First-principles data

According to SOGGA, a Rh6CuAl5(010) slab in Cmmm, #65 (t_film = 18.8 Å) has a WF of 4.9 eV.

At the PET-MAD-S 1.6+D3(BJ) (machine-learned potential) level, P substituting for Se (site 5 of 5) in HfPt2SSe5 in P3m1 (1 in 20) shows a substitution energy of 1.8 eV.